Relaxed structures from a DFT study of Cu substituting for W at the coincidence interface of tetragonal WSi2(110) with Ta-terminated WC-type TaN(0001)

They can include metastable forms and reference structures, such as a clean host or a free molecule. Learned potentials proposed many of the starting structures, and made any amorphous part.

A periodic cell (CuN27Si48Ta36W23), relaxed in r2SCAN with the first 30 atoms held:
135
Lattice="9.0291 0 0 4.4596 7.8509 0 -0.1231 0.2119 24.719" pbc="T T T"
Si 3.441 1.453 0.026
Si 12.507 6.702 0.018
N 5.983 5.327 20.612
N 1.55 2.692 20.703
N 4.555 2.67 20.68
N 7.56 2.696 20.681
N 3.017 5.288 20.718
N 9.033 5.284 20.68
N 4.517 7.924 20.723
N 7.547 7.917 20.694
N 10.522 7.92 20.73
Ta 7.423 4.5 22.035
Ta 6.108 1.781 22.132
Ta 4.52 4.399 22.071
Ta 9.045 6.99 22.148
Ta 6.052 7.072 22.096
Ta 3.102 1.817 22.225
Ta 9.1 1.89 22.154
Ta 10.508 4.349 22.18
Ta 12.052 7.009 22.234
Si 5.632 5.585 24.294
Si 10.167 2.918 24.442
Si 5.564 3.06 24.399
Si 10.132 5.704 24.447
Si 7.736 6.951 24.427
W 5.571 0.404 24.542
Si 7.836 1.638 24.463
W 3.317 4.338 24.533
W 1.064 0.369 24.561
W 7.966 4.25 24.55
Si 6.86 3.412 2.026
Si 2.323 0.774 2.126
Si 6.849 0.795 2.065
W 4.604 2.114 2.089
W 9.112 2.087 2.091
Si 2.33 3.416 2.062
Si 4.586 4.716 2.052
Si 9.096 4.71 2.058
W 6.832 6.017 2.073
W 11.33 6.024 2.096
Si 4.579 7.336 2.128
Si 9.068 7.332 2.062
Si 7.991 1.424 4.335
Si 10.219 2.719 4.338
Si 5.711 5.338 4.34
Si 7.936 6.635 4.337
W 1.222 0.1 4.37
W 5.731 0.106 4.353
Si 3.483 1.423 4.358
Si 5.715 2.721 4.362
W 3.453 4.033 4.351
W 7.965 4.032 4.352
Si 10.217 5.342 4.364
Si 12.447 6.639 4.364
Si 2.333 0.724 6.636
Si 6.848 0.724 6.598
W 4.59 2.037 6.633
W 9.104 2.036 6.618
Si 2.329 3.349 6.602
Si 6.848 3.35 6.632
Si 4.553 4.643 6.634
Si 9.075 4.645 6.631
W 6.817 5.961 6.622
W 11.332 5.961 6.636
Si 4.56 7.274 6.637
Si 9.082 7.279 6.627
Si 7.974 1.351 8.839
Si 3.454 1.358 8.922
Si 5.717 2.653 8.935
Si 10.225 2.659 8.872
W 3.416 3.95 8.908
W 7.962 3.959 8.904
Si 5.711 5.287 8.866
Si 10.211 5.265 8.921
Si 7.916 6.57 8.855
Si 12.455 6.592 8.936
W 5.669 7.898 8.901
W 10.212 7.906 8.899
Cu 9.084 1.96 10.771
Si 9.038 7.197 10.938
Si 4.585 4.606 10.958
W 6.805 5.894 11.144
W 4.579 1.978 11.175
W 11.339 5.885 11.177
Si 2.373 0.59 11.336
Si 9.041 4.666 11.338
Si 6.858 0.651 11.354
Si 2.27 3.233 11.374
Si 6.855 3.288 11.35
Si 4.574 7.226 11.353
Ta 9.099 1.899 13.432
Ta 4.547 4.515 13.474
Ta 9.081 7.153 13.457
Ta 3.054 1.891 13.58
Ta 6.07 1.896 13.585
Ta 7.592 4.5 13.58
Ta 10.548 4.518 13.576
Ta 12.04 7.141 13.589
Ta 6.044 7.166 13.576
N 3.081 0.144 14.999
N 6.084 0.139 15.004
N 0.063 0.15 14.991
N 1.539 2.75 15
N 7.585 2.746 14.986
N 4.563 2.751 14.987
N 3.036 5.374 14.987
N 6.047 5.374 14.979
N 9.068 5.371 15.002
Ta 3.058 1.868 16.419
Ta 6.07 1.868 16.415
Ta 9.08 1.867 16.395
Ta 4.546 4.486 16.389
Ta 7.555 4.484 16.402
Ta 10.567 4.48 16.418
Ta 6.032 7.101 16.407
Ta 9.043 7.102 16.401
Ta 12.053 7.1 16.424
N 4.552 2.72 17.84
N 7.571 2.716 17.834
N 3.03 5.344 17.847
N 6.035 5.341 17.822
N 9.053 5.345 17.839
N 10.536 7.95 17.85
N 4.513 7.961 17.846
N 7.534 7.958 17.844
N 1.543 2.716 17.852
Ta 4.529 4.452 19.248
Ta 7.54 4.451 19.244
Ta 3.058 1.829 19.291
Ta 6.067 1.831 19.274
Ta 9.071 1.83 19.284
Ta 10.555 4.451 19.288
Ta 6.019 7.073 19.259
Ta 9.037 7.061 19.277
Ta 12.043 7.068 19.302

A periodic cell (CuN27Si48Ta36W23), relaxed in r2SCAN with the first 30 atoms held:
135
Lattice="9.0291 0 0 4.4596 7.8509 0 -0.1231 0.2119 24.719" pbc="T T T"
Si 3.441 1.453 0.026
Si 12.507 6.702 0.018
N 5.983 5.327 20.612
N 1.55 2.692 20.703
N 4.555 2.67 20.68
N 7.56 2.696 20.681
N 3.017 5.288 20.718
N 9.033 5.284 20.68
N 4.517 7.924 20.723
N 7.547 7.917 20.694
N 10.522 7.92 20.73
Ta 7.423 4.5 22.035
Ta 6.108 1.781 22.132
Ta 4.52 4.399 22.071
Ta 9.045 6.99 22.148
Ta 6.052 7.072 22.096
Ta 3.102 1.817 22.225
Ta 9.1 1.89 22.154
Ta 10.508 4.349 22.18
Ta 12.052 7.009 22.234
Si 5.632 5.585 24.294
Si 10.167 2.918 24.442
Si 5.564 3.06 24.399
Si 10.132 5.704 24.447
Si 7.736 6.951 24.427
W 5.571 0.404 24.542
Si 7.836 1.638 24.463
W 3.317 4.338 24.533
W 1.064 0.369 24.561
W 7.966 4.25 24.55
Si 6.858 3.464 2.029
Si 2.32 0.827 2.126
Si 6.85 0.846 2.066
W 9.112 2.14 2.092
W 4.602 2.164 2.083
Si 2.327 3.466 2.065
Si 4.584 4.767 2.053
Si 9.093 4.762 2.056
W 6.832 6.069 2.075
W 11.327 6.075 2.097
Si 4.576 7.389 2.129
Si 9.068 7.383 2.07
Si 7.989 1.521 4.347
Si 10.214 2.815 4.346
W 3.449 4.131 4.349
Si 5.71 5.437 4.342
Si 7.934 6.733 4.337
W 1.219 0.199 4.372
W 5.73 0.203 4.354
Si 3.48 1.521 4.357
Si 5.714 2.818 4.354
W 7.962 4.129 4.356
Si 10.214 5.439 4.371
Si 12.444 6.739 4.367
Si 2.325 0.867 6.644
Si 6.851 0.873 6.621
W 4.588 2.176 6.626
W 9.101 2.177 6.63
Si 2.322 3.489 6.612
Si 6.848 3.49 6.635
Si 4.558 4.79 6.611
Si 9.069 4.783 6.639
W 6.816 6.106 6.618
W 11.33 6.108 6.649
Si 4.56 7.427 6.639
Si 9.074 7.417 6.621
Si 5.702 5.484 8.85
W 5.735 0.223 8.899
W 1.238 0.265 8.926
Si 3.477 1.543 8.873
Si 7.974 1.54 8.945
Si 5.69 2.843 8.905
Si 10.222 2.856 8.923
W 7.927 4.147 8.912
W 3.428 4.153 8.879
Si 10.191 5.459 8.923
Si 7.928 6.758 8.882
Si 12.459 6.786 8.922
Si 4.549 4.958 10.96
Si 9.026 7.505 11.024
Cu 4.585 2.296 11.077
W 9.084 2.33 11.135
W 6.79 6.1 11.119
W 11.333 6.089 11.144
Si 2.451 3.484 11.238
Si 2.172 0.771 11.328
Si 6.905 0.812 11.273
Si 6.738 3.514 11.257
Si 9.032 4.901 11.259
Si 4.507 7.472 11.436
Ta 4.515 4.425 13.445
Ta 3.045 1.849 13.475
Ta 6.094 1.843 13.489
Ta 7.624 4.409 13.537
Ta 10.472 4.405 13.499
Ta 9.05 6.996 13.502
Ta 9.084 1.657 13.648
Ta 6.052 7.031 13.61
Ta 12.003 7.025 13.626
N 7.568 2.65 14.986
N 1.54 2.655 14.986
N 4.547 2.663 14.956
N 3.022 5.28 14.965
N 6.037 5.28 14.968
N 9.06 5.276 14.992
N 7.529 7.908 14.989
N 10.526 7.907 14.997
N 4.508 7.847 15.07
Ta 3.051 1.792 16.393
Ta 6.057 1.793 16.392
Ta 9.07 1.787 16.437
Ta 4.535 4.403 16.375
Ta 7.544 4.404 16.391
Ta 10.56 4.402 16.398
Ta 6.026 7.02 16.425
Ta 9.033 7.034 16.4
Ta 12.039 7.02 16.441
N 4.545 2.665 17.827
N 7.554 2.667 17.837
N 3.022 5.283 17.842
N 6.028 5.28 17.819
N 9.048 5.29 17.83
N 7.53 7.913 17.841
N 10.528 7.906 17.849
N 1.548 2.669 17.852
N 4.505 7.903 17.866
Ta 4.527 4.422 19.243
Ta 7.537 4.423 19.241
Ta 3.056 1.803 19.285
Ta 6.062 1.805 19.269
Ta 9.068 1.804 19.292
Ta 10.552 4.424 19.283
Ta 6.017 7.046 19.263
Ta 9.034 7.034 19.276
Ta 12.039 7.039 19.306

A periodic cell (CuN27Si48Ta36W23), relaxed in r2SCAN with the first 30 atoms held:
135
Lattice="9.0291 0 0 4.4596 7.8509 0 -0.1231 0.2119 24.719" pbc="T T T"
Si 3.441 1.453 0.026
Si 12.507 6.702 0.018
N 5.983 5.327 20.612
N 1.55 2.692 20.703
N 4.555 2.67 20.68
N 7.56 2.696 20.681
N 3.017 5.288 20.718
N 9.033 5.284 20.68
N 4.517 7.924 20.723
N 7.547 7.917 20.694
N 10.522 7.92 20.73
Ta 7.423 4.5 22.035
Ta 6.108 1.781 22.132
Ta 4.52 4.399 22.071
Ta 9.045 6.99 22.148
Ta 6.052 7.072 22.096
Ta 3.102 1.817 22.225
Ta 9.1 1.89 22.154
Ta 10.508 4.349 22.18
Ta 12.052 7.009 22.234
Si 5.632 5.585 24.294
Si 10.167 2.918 24.442
Si 5.564 3.06 24.399
Si 10.132 5.704 24.447
Si 7.736 6.951 24.427
W 5.571 0.404 24.542
Si 7.836 1.638 24.463
W 3.317 4.338 24.533
W 1.064 0.369 24.561
W 7.966 4.25 24.55
Si 6.848 3.462 2.027
Si 2.311 0.826 2.126
Si 6.84 0.845 2.065
W 9.102 2.139 2.093
W 4.593 2.162 2.086
Si 2.319 3.464 2.062
Si 4.575 4.764 2.052
Si 9.082 4.76 2.055
W 6.822 6.066 2.075
W 11.317 6.074 2.096
Si 4.567 7.389 2.126
Si 9.058 7.382 2.067
Si 7.971 1.52 4.343
Si 10.197 2.812 4.347
W 3.433 4.125 4.35
Si 5.691 5.433 4.338
Si 7.914 6.73 4.336
W 1.2 0.196 4.372
W 5.71 0.203 4.356
Si 3.461 1.518 4.361
Si 5.695 2.816 4.363
W 7.944 4.125 4.355
Si 10.195 5.435 4.356
Si 12.427 6.736 4.357
Si 2.29 0.861 6.645
Si 6.826 0.868 6.613
W 4.558 2.175 6.649
W 9.076 2.175 6.632
Si 2.296 3.487 6.614
Si 6.825 3.487 6.64
Si 4.534 4.786 6.613
Si 9.043 4.781 6.625
W 6.785 6.101 6.618
W 11.307 6.099 6.625
Si 4.533 7.42 6.634
Si 9.046 7.416 6.611
W 1.141 0.226 8.937
W 5.706 0.226 8.886
Si 3.408 1.531 8.912
Si 7.941 1.548 8.945
Si 5.677 2.842 8.927
Si 10.189 2.85 8.921
W 3.402 4.156 8.9
W 7.938 4.171 8.908
Si 5.666 5.462 8.882
Si 10.171 5.468 8.869
Si 7.872 6.758 8.852
Si 12.404 6.766 8.859
Si 8.93 7.461 10.948
Si 4.479 4.896 11.023
Cu 11.196 6.07 11.009
W 4.541 2.13 11.129
W 9.037 2.34 11.134
W 6.736 6.099 11.122
Si 2.375 3.43 11.229
Si 6.717 3.506 11.243
Si 6.839 0.75 11.252
Si 2.285 0.811 11.316
Si 8.977 4.906 11.302
Si 4.58 7.597 11.464
Ta 6.13 1.82 13.529
Ta 4.606 4.412 13.486
Ta 7.646 4.393 13.546
Ta 10.527 4.423 13.483
Ta 9.061 7.045 13.471
Ta 12.028 6.994 13.53
Ta 9.13 1.657 13.64
Ta 3.077 1.88 13.574
Ta 6.082 7.054 13.602
N 4.581 2.645 14.969
N 1.54 2.679 15.014
N 7.602 2.655 15.002
N 3.049 5.271 14.96
N 6.072 5.286 14.98
N 9.063 5.298 14.98
N 4.517 7.837 15.049
N 7.565 7.917 14.987
N 10.558 7.909 14.976
Ta 3.064 1.799 16.416
Ta 6.083 1.796 16.404
Ta 9.085 1.79 16.439
Ta 4.554 4.41 16.385
Ta 7.561 4.413 16.395
Ta 10.572 4.415 16.395
Ta 6.041 7.025 16.423
Ta 9.055 7.035 16.395
Ta 12.054 7.019 16.417
N 4.558 2.671 17.835
N 7.569 2.671 17.841
N 3.03 5.291 17.838
N 6.04 5.287 17.822
N 9.061 5.294 17.829
N 7.542 7.912 17.844
N 10.544 7.904 17.844
N 1.554 2.676 17.856
N 4.512 7.902 17.859
Ta 4.532 4.425 19.245
Ta 7.544 4.425 19.243
Ta 3.062 1.805 19.291
Ta 6.069 1.805 19.272
Ta 9.073 1.804 19.293
Ta 10.558 4.426 19.284
Ta 6.022 7.047 19.262
Ta 9.04 7.036 19.274
Ta 12.045 7.04 19.302

A periodic cell (CuN27Si48Ta36W23), relaxed in r2SCAN with the first 30 atoms held:
135
Lattice="9.0291 0 0 4.4596 7.8509 0 -0.1231 0.2119 24.719" pbc="T T T"
Si 3.441 1.453 0.026
Si 12.507 6.702 0.018
N 5.983 5.327 20.612
N 1.55 2.692 20.703
N 4.555 2.67 20.68
N 7.56 2.696 20.681
N 3.017 5.288 20.718
N 9.033 5.284 20.68
N 4.517 7.924 20.723
N 7.547 7.917 20.694
N 10.522 7.92 20.73
Ta 7.423 4.5 22.035
Ta 6.108 1.781 22.132
Ta 4.52 4.399 22.071
Ta 9.045 6.99 22.148
Ta 6.052 7.072 22.096
Ta 3.102 1.817 22.225
Ta 9.1 1.89 22.154
Ta 10.508 4.349 22.18
Ta 12.052 7.009 22.234
Si 5.632 5.585 24.294
Si 10.167 2.918 24.442
Si 5.564 3.06 24.399
Si 10.132 5.704 24.447
Si 7.736 6.951 24.427
W 5.571 0.404 24.542
Si 7.836 1.638 24.463
W 3.317 4.338 24.533
W 1.064 0.369 24.561
W 7.966 4.25 24.55
Si 6.885 3.461 2.031
Si 4.612 4.765 2.049
Si 2.348 0.825 2.128
Si 6.878 0.844 2.063
W 9.142 2.139 2.089
W 4.63 2.162 2.079
Si 2.357 3.464 2.068
Si 9.122 4.76 2.051
W 6.861 6.067 2.073
W 11.354 6.073 2.098
Si 4.603 7.386 2.127
Si 9.096 7.381 2.069
Si 8.043 1.518 4.345
Si 10.27 2.812 4.348
W 3.503 4.125 4.349
W 8.017 4.123 4.348
Si 5.761 5.432 4.34
Si 7.985 6.728 4.334
W 1.27 0.196 4.365
W 5.782 0.2 4.35
Si 3.533 1.517 4.356
Si 5.766 2.815 4.355
Si 10.268 5.434 4.367
Si 12.498 6.733 4.362
Si 2.405 0.866 6.631
Si 6.929 0.864 6.608
W 4.666 2.172 6.621
W 9.181 2.174 6.633
Si 2.409 3.489 6.635
Si 6.924 3.486 6.628
Si 4.634 4.783 6.622
Si 9.152 4.781 6.624
W 6.889 6.1 6.61
W 11.411 6.1 6.63
Si 4.631 7.413 6.636
Si 9.157 7.416 6.614
Si 8.019 6.763 8.815
W 1.319 0.24 8.889
W 5.829 0.216 8.884
Si 3.554 1.534 8.906
Si 8.085 1.54 8.936
Si 5.806 2.836 8.9
Si 10.335 2.851 8.919
W 3.548 4.148 8.91
W 8.059 4.166 8.89
Si 10.316 5.448 8.91
Si 5.796 5.468 8.886
Si 12.569 6.772 8.933
Cu 6.996 6.055 10.959
Si 9.221 7.453 10.967
W 4.688 2.157 11.119
W 9.241 2.322 11.119
Si 4.76 4.889 11.073
W 11.45 6.081 11.141
Si 2.376 0.704 11.245
Si 6.91 3.423 11.2
Si 2.534 3.497 11.267
Si 9.108 4.872 11.251
Si 7.015 0.856 11.376
Si 4.584 7.548 11.423
Ta 2.909 1.812 13.511
Ta 4.391 4.392 13.511
Ta 7.508 4.38 13.508
Ta 10.42 4.392 13.5
Ta 5.982 6.979 13.536
Ta 8.976 7.018 13.452
Ta 8.953 1.655 13.638
Ta 5.95 1.839 13.585
Ta 11.961 7.035 13.623
N 1.456 2.648 14.989
N 4.475 2.639 14.985
N 7.509 2.662 15.013
N 2.946 5.276 14.99
N 5.964 5.256 14.972
N 9.006 5.281 14.968
N 7.467 7.909 14.964
N 10.452 7.891 14.995
N 4.47 7.84 15.059
Ta 2.996 1.788 16.4
Ta 6.011 1.788 16.418
Ta 9.022 1.781 16.439
Ta 4.484 4.401 16.393
Ta 7.497 4.406 16.387
Ta 10.507 4.401 16.397
Ta 5.98 7.012 16.405
Ta 8.981 7.025 16.388
Ta 11.994 7.016 16.441
N 4.508 2.663 17.839
N 7.524 2.668 17.843
N 2.986 5.283 17.847
N 5.998 5.283 17.821
N 9.011 5.288 17.825
N 7.493 7.905 17.835
N 1.511 2.666 17.853
N 4.476 7.896 17.863
N 10.495 7.898 17.852
Ta 4.509 4.422 19.249
Ta 7.519 4.422 19.241
Ta 3.038 1.8 19.287
Ta 6.045 1.802 19.276
Ta 9.051 1.801 19.293
Ta 10.534 4.422 19.283
Ta 5.999 7.043 19.259
Ta 9.015 7.032 19.272
Ta 12.021 7.037 19.307

A periodic cell (CuN27Si48Ta36W23), relaxed in r2SCAN with the first 30 atoms held:
135
Lattice="9.0291 0 0 4.4596 7.8509 0 -0.1231 0.2119 24.719" pbc="T T T"
Si 3.441 1.453 0.026
Si 12.507 6.702 0.018
N 5.983 5.327 20.612
N 1.55 2.692 20.703
N 4.555 2.67 20.68
N 7.56 2.696 20.681
N 3.017 5.288 20.718
N 9.033 5.284 20.68
N 4.517 7.924 20.723
N 7.547 7.917 20.694
N 10.522 7.92 20.73
Ta 7.423 4.5 22.035
Ta 6.108 1.781 22.132
Ta 4.52 4.399 22.071
Ta 9.045 6.99 22.148
Ta 6.052 7.072 22.096
Ta 3.102 1.817 22.225
Ta 9.1 1.89 22.154
Ta 10.508 4.349 22.18
Ta 12.052 7.009 22.234
Si 5.632 5.585 24.294
Si 10.167 2.918 24.442
Si 5.564 3.06 24.399
Si 10.132 5.704 24.447
Si 7.736 6.951 24.427
W 5.571 0.404 24.542
Si 7.836 1.638 24.463
W 3.317 4.338 24.533
W 1.064 0.369 24.561
W 7.966 4.25 24.55
Si 6.867 3.448 2.023
Si 9.103 4.748 2.05
Si 4.593 4.752 2.039
Si 2.329 0.812 2.122
Si 6.858 0.831 2.063
W 4.612 2.147 2.079
W 9.12 2.125 2.089
Si 2.336 3.451 2.053
W 6.842 6.054 2.072
W 11.334 6.063 2.093
Si 4.585 7.375 2.122
Si 9.077 7.37 2.066
Si 3.494 1.49 4.347
Si 8.006 1.493 4.344
Si 5.734 2.791 4.347
Si 10.228 2.785 4.332
W 3.466 4.101 4.324
W 7.981 4.1 4.346
Si 5.729 5.41 4.322
Si 7.951 6.705 4.334
W 1.235 0.171 4.363
W 5.746 0.177 4.363
Si 10.228 5.409 4.356
Si 12.463 6.713 4.351
Si 4.584 4.75 6.544
Si 2.354 0.828 6.636
Si 6.879 0.831 6.622
W 4.611 2.138 6.618
W 9.136 2.142 6.628
Si 2.346 3.446 6.557
Si 6.867 3.444 6.622
Si 9.102 4.746 6.625
W 6.828 6.06 6.606
W 11.359 6.062 6.621
Si 4.574 7.379 6.629
Si 9.098 7.377 6.623
Cu 3.459 4.114 8.597
Si 5.754 5.436 8.844
Si 7.941 6.701 8.848
W 1.234 0.174 8.899
W 5.771 0.171 8.897
Si 3.492 1.509 8.917
Si 5.726 2.762 8.91
Si 10.25 2.796 8.909
W 7.968 4.102 8.881
Si 10.255 5.406 8.916
Si 12.468 6.724 8.929
Si 8.018 1.492 8.951
Si 4.515 4.707 10.817
Si 9.038 7.341 10.949
W 9.178 2.279 11.126
W 6.779 6.01 11.131
W 4.609 2.073 11.152
W 11.365 6.022 11.167
Si 2.346 0.726 11.285
Si 6.935 0.779 11.305
Si 2.473 3.435 11.328
Si 6.781 3.43 11.255
Si 9.063 4.841 11.265
Si 4.563 7.41 11.426
Ta 4.51 4.466 13.42
Ta 7.61 4.421 13.54
Ta 10.448 4.426 13.528
Ta 9.046 7.079 13.472
Ta 9.033 1.673 13.647
Ta 2.983 1.846 13.557
Ta 6.029 1.867 13.562
Ta 11.992 7.042 13.618
Ta 6.05 7.062 13.599
N 1.503 2.681 15.011
N 4.53 2.681 14.96
N 7.553 2.684 15.011
N 3.001 5.302 14.971
N 6.035 5.308 14.963
N 9.039 5.315 14.993
N 7.52 7.937 15.001
N 10.506 7.93 15.013
N 4.496 7.867 15.074
Ta 3.035 1.816 16.416
Ta 6.048 1.816 16.415
Ta 9.056 1.804 16.446
Ta 4.524 4.427 16.372
Ta 7.533 4.43 16.396
Ta 10.546 4.425 16.406
Ta 6.015 7.039 16.427
Ta 12.029 7.037 16.443
Ta 9.023 7.053 16.403
N 4.536 2.684 17.835
N 7.548 2.683 17.845
N 3.015 5.299 17.844
N 6.019 5.296 17.82
N 9.039 5.306 17.832
N 7.521 7.923 17.847
N 1.536 2.684 17.86
N 4.497 7.915 17.869
N 10.52 7.916 17.855
Ta 4.522 4.431 19.245
Ta 7.532 4.431 19.244
Ta 3.051 1.81 19.292
Ta 6.058 1.812 19.276
Ta 9.064 1.81 19.297
Ta 10.548 4.431 19.287
Ta 9.029 7.041 19.278
Ta 12.035 7.046 19.309
Ta 6.012 7.052 19.265

A slab (CuN27Si48Ta36W23), relaxed in r2SCAN with the first 30 atoms held:
135
Lattice="9.0291 0 0 4.4596 7.8509 0 0 0 35.37" pbc="T T F"
N 3.087 0.066 13.647
N 4.555 2.67 13.633
N 7.56 2.696 13.634
N 5.983 5.327 13.565
N 9.033 5.284 13.633
N 0.057 0.073 13.676
N 6.062 0.069 13.683
N 1.55 2.692 13.656
N 3.017 5.288 13.671
Ta 4.52 4.399 15.024
Ta 7.423 4.5 14.988
Ta 6.052 7.072 15.049
Ta 6.108 1.781 15.085
Ta 9.1 1.89 15.107
Ta 10.508 4.349 15.133
Ta 9.045 6.99 15.101
Ta 3.102 1.817 15.178
Ta 12.052 7.009 15.187
Si 5.632 5.585 17.247
Si 7.836 1.638 17.416
Si 10.167 2.918 17.395
Si 5.564 3.06 17.352
Si 10.132 5.704 17.4
Si 7.736 6.951 17.38
W 1.064 0.369 17.514
W 5.571 0.404 17.495
W 7.966 4.25 17.503
W 3.317 4.338 17.486
Si 3.318 1.665 17.698
Si 12.384 6.914 17.69
Ta 3.047 1.815 6.506
Ta 6.058 1.813 6.505
Ta 9.068 1.814 6.507
Ta 4.533 4.432 6.501
Ta 7.545 4.431 6.5
Ta 10.555 4.432 6.507
Ta 9.032 7.049 6.506
Ta 12.04 7.049 6.509
Ta 6.021 7.05 6.502
N 0.047 0.07 7.973
N 3.06 0.07 7.971
N 6.07 0.068 7.974
N 1.536 2.686 7.975
N 4.545 2.684 7.97
N 7.556 2.684 7.969
N 3.02 5.305 7.973
N 6.031 5.304 7.964
N 9.044 5.304 7.97
Ta 7.542 4.43 9.348
Ta 3.046 1.813 9.363
Ta 6.055 1.812 9.359
Ta 9.066 1.813 9.363
Ta 4.531 4.43 9.351
Ta 10.552 4.43 9.363
Ta 6.019 7.049 9.354
Ta 9.03 7.048 9.361
Ta 12.037 7.048 9.367
N 0.042 0.069 10.807
N 3.061 0.074 10.801
N 6.072 0.066 10.808
N 1.539 2.682 10.812
N 4.541 2.679 10.798
N 7.556 2.681 10.795
N 3.016 5.309 10.805
N 6.028 5.305 10.78
N 9.045 5.303 10.796
Ta 3.053 1.81 12.244
Ta 6.063 1.812 12.227
Ta 9.066 1.811 12.24
Ta 4.524 4.433 12.204
Ta 7.535 4.431 12.197
Ta 10.55 4.431 12.241
Ta 9.032 7.042 12.232
Ta 6.014 7.054 12.212
Ta 12.038 7.048 12.255
Si 6.731 1.041 19.735
Si 2.21 3.661 19.734
Si 6.738 3.659 19.701
Si 4.468 4.963 19.724
Si 8.975 4.958 19.728
W 6.713 6.264 19.737
Si 8.947 7.578 19.74
Si 2.203 1.022 19.799
W 8.994 2.334 19.756
W 4.485 2.36 19.752
W 11.208 6.27 19.764
Si 4.457 7.582 19.8
W 1.107 0.374 22.03
W 5.614 0.384 22.018
Si 3.365 1.7 22.026
Si 7.872 1.7 22.007
Si 5.599 3 22.028
Si 10.104 2.998 22.009
W 3.337 4.311 22.015
W 7.846 4.312 22.012
Si 5.595 5.616 22.019
Si 10.098 5.619 22.035
Si 7.82 6.913 22.014
Si 12.332 6.918 22.032
Si 2.226 1.033 24.297
Si 6.732 1.031 24.287
W 4.477 2.346 24.289
W 8.991 2.344 24.26
Si 2.221 3.66 24.287
Si 6.731 3.658 24.292
Si 4.45 4.958 24.299
Si 8.965 4.959 24.293
W 6.707 6.27 24.301
W 11.22 6.27 24.292
Si 4.444 7.58 24.299
Si 8.962 7.584 24.299
W 1.094 0.401 26.545
Si 7.874 1.696 26.508
Si 10.107 2.996 26.508
W 7.859 4.291 26.544
W 5.643 0.398 26.559
Si 3.363 1.694 26.59
Si 5.59 2.999 26.589
W 3.309 4.295 26.559
Si 5.591 5.622 26.593
Si 10.102 5.625 26.59
Si 7.822 6.92 26.593
Si 12.338 6.917 26.591
Cu 8.991 2.345 28.54
W 4.476 2.346 28.728
W 6.706 6.271 28.717
W 11.22 6.272 28.729
Si 2.232 0.988 28.865
Si 6.709 1.019 28.887
Si 2.242 3.674 28.887
Si 6.722 3.703 28.863
Si 4.42 4.941 28.917
Si 8.931 4.99 28.863
Si 4.481 7.553 28.865
Si 8.992 7.602 28.917

A slab (CuN27Si48Ta36W23), relaxed in r2SCAN with the first 30 atoms held:
135
Lattice="9.0291 0 0 4.4596 7.8509 0 0 0 35.37" pbc="T T F"
N 3.087 0.066 13.647
N 4.555 2.67 13.633
N 7.56 2.696 13.634
N 5.983 5.327 13.565
N 9.033 5.284 13.633
N 0.057 0.073 13.676
N 6.062 0.069 13.683
N 1.55 2.692 13.656
N 3.017 5.288 13.671
Ta 4.52 4.399 15.024
Ta 7.423 4.5 14.988
Ta 6.052 7.072 15.049
Ta 6.108 1.781 15.085
Ta 9.1 1.89 15.107
Ta 10.508 4.349 15.133
Ta 9.045 6.99 15.101
Ta 3.102 1.817 15.178
Ta 12.052 7.009 15.187
Si 5.632 5.585 17.247
Si 7.836 1.638 17.416
Si 10.167 2.918 17.395
Si 5.564 3.06 17.352
Si 10.132 5.704 17.4
Si 7.736 6.951 17.38
W 1.064 0.369 17.514
W 5.571 0.404 17.495
W 7.966 4.25 17.503
W 3.317 4.338 17.486
Si 3.318 1.665 17.698
Si 12.384 6.914 17.69
Cu 9.047 3.547 4.649
Ta 3.059 1.808 6.501
Ta 6.047 1.807 6.499
Ta 9.069 1.758 6.495
Ta 4.532 4.438 6.513
Ta 7.496 4.461 6.487
Ta 10.598 4.457 6.495
Ta 6.014 7.046 6.515
Ta 12.045 7.045 6.52
Ta 9.031 7.063 6.501
N 0.047 0.055 7.984
N 3.063 0.072 7.97
N 6.067 0.069 7.972
N 1.541 2.682 7.959
N 4.545 2.681 7.968
N 7.551 2.681 7.953
N 3.032 5.312 7.983
N 6.018 5.312 7.975
N 9.043 5.31 7.954
Ta 7.544 4.429 9.343
Ta 3.045 1.813 9.363
Ta 6.056 1.812 9.358
Ta 9.066 1.815 9.358
Ta 4.53 4.428 9.359
Ta 10.55 4.429 9.357
Ta 6.019 7.049 9.362
Ta 9.029 7.046 9.361
Ta 12.036 7.048 9.375
N 0.042 0.07 10.809
N 3.062 0.074 10.803
N 6.071 0.066 10.809
N 1.538 2.683 10.807
N 4.541 2.678 10.799
N 7.557 2.682 10.791
N 3.014 5.308 10.807
N 6.029 5.304 10.783
N 9.044 5.301 10.792
Ta 3.053 1.81 12.244
Ta 6.062 1.812 12.226
Ta 9.066 1.811 12.239
Ta 4.524 4.432 12.206
Ta 7.535 4.431 12.196
Ta 10.55 4.431 12.24
Ta 9.032 7.042 12.232
Ta 6.014 7.054 12.214
Ta 12.038 7.048 12.257
Si 6.732 1.042 19.736
W 4.485 2.36 19.749
Si 2.208 3.66 19.735
Si 6.738 3.659 19.702
Si 4.466 4.963 19.726
Si 8.975 4.957 19.727
W 6.712 6.264 19.731
Si 8.947 7.578 19.741
Si 2.203 1.022 19.799
W 8.994 2.334 19.754
W 11.207 6.27 19.761
Si 4.456 7.582 19.8
W 1.109 0.371 22.025
W 5.616 0.384 22.016
Si 3.364 1.7 22.023
Si 7.874 1.701 22.017
Si 5.6 2.998 22.025
Si 10.101 2.996 22.019
W 3.335 4.309 22.013
W 7.844 4.314 22.005
Si 5.594 5.615 22.017
Si 10.098 5.617 22.032
Si 7.821 6.913 22.012
Si 12.331 6.919 22.029
Si 2.221 1.04 24.291
Si 6.747 1.039 24.314
W 4.477 2.345 24.279
W 8.991 2.344 24.258
Si 6.735 3.65 24.285
Si 2.205 3.65 24.314
Si 4.447 4.955 24.287
Si 8.969 4.95 24.287
W 6.706 6.269 24.298
W 11.219 6.269 24.281
Si 4.439 7.587 24.293
Si 8.964 7.584 24.288
W 1.098 0.392 26.533
W 5.639 0.394 26.548
W 3.313 4.295 26.548
W 7.854 4.297 26.533
Si 3.362 1.694 26.563
Si 7.912 1.717 26.645
Si 5.592 2.995 26.562
Si 10.069 2.972 26.646
Si 5.585 5.618 26.582
Si 10.103 5.621 26.562
Si 7.826 6.922 26.582
Si 12.336 6.917 26.564
W 4.478 2.345 28.702
W 6.705 6.271 28.704
W 11.219 6.268 28.702
Si 2.228 0.989 28.794
Si 6.71 1.015 28.848
Si 2.244 3.671 28.848
Si 6.725 3.702 28.794
Si 8.929 4.985 28.794
Si 4.48 7.555 28.794
Si 4.411 4.935 28.887
Si 9 7.605 28.887
